zinc-blende Ge0.5Si0.5, phosphorus interstitial defect, modeled as ordered, charge state q = -1
functional: r²SCAN
on-site IFC of P (softest axis): 3.4 eV/Å²
on-site force constant of P along the intermediate principal axis: 8.8 eV/Å²
on-site force constant of P along the stiffest direction: 19.8 eV/Å²